Simulation summary

Compound & System & Functional & Remark & Result \\
\hline
InGaZnO$_4$ in the amorphous state & Zn atom (bonded to 4 O at 1.92 to 2.12 Å), defect-free, melt-quenched sample 5 & r2SCAN & such values missed their lab check; a learned potential made the glass & nuclear quadrupole coupling constant C_Q of ⁶⁷Zn 22.3 MHz; asymmetry η$_Q$ of the quadrupole coupling tensor 0.62 \\
amorphous In-Zn-O with In:Zn = 1:3 & Zn atom (bonded to 5 O; 3.79 Å from the defect) at an O vacancy (charge 0; the missing O was bonded to 1 In and 3 Zn; nearest metals Zn at 1.7 Å, In at 1.9 Å, Zn at 1.9 Å, Zn at 2.2 Å and Zn at 3.0 Å) & LAK on r2SCAN geometries & such values missed their lab check; a learned potential made the glass; it may ionize in a larger cell & nuclear quadrupole coupling constant C_Q of ⁶⁷Zn 15.6 MHz \\
amorphous In-Ga-Zn oxide (In:Ga:Zn = 1:3:2) & Zn atom (bonded to 5 O at 2.02 to 2.37 Å), defect-free, quenched sample 5 & LAK on r2SCAN geometries & such values missed their lab check; a learned potential made the glass & nuclear quadrupole coupling constant C_Q of ⁶⁷Zn 19.6 MHz \\
amorphous multicomponent oxide with In, Ga and Zn cations in a mole ratio of 5:1:6 & Zn atom (bonded to 4 O at 1.86 to 2.19 Å), defect-free, melt-quenched sample 1 & HSE06 on r2SCAN geometries & such values missed their lab check; a learned potential made the glass & nuclear quadrupole coupling constant C_Q of ⁶⁷Zn 37.3 MHz \\